a-InGaZnO$_4$ cooled at a rate of 270 × 10¹² K/s, O atom (of a hydroxyl; neighbours Zn at 2.03 Å (which has 4 O), Zn at 2.07 Å (4 O), In at 2.33 Å (6 O); H at 0.965 Å; 0.97 Å from the defect) at interstitial H (charge +1; as a hydroxyl; nearest metals Zn at 2.6 Å, Zn at 2.6 Å, Zn at 2.7 Å, In at 2.9 Å and Ga at 3.1 Å) / LAK ΔSCF on r2SCAN geometries (remark: a learned potential made the glass; without the cell's charged background, about 0.2 eV higher per unit of positive charge) / ΔBE(O 1s) relative to the O mean in the defect-free film: 1.73 eV
alpha-quartz SiO$_2$, Ag-on-Si substitution, charge -1, atom: O with 1 Si at 1.60 Å and 1 Ag at 1.97 Å, 2.0 Å from the defect / HSE06 ΔSCF on r2SCAN geometries (remark: such values missed their lab check) / O 1s core-level shift (CLS) referenced to the ideal bulk crystal: -2.88 eV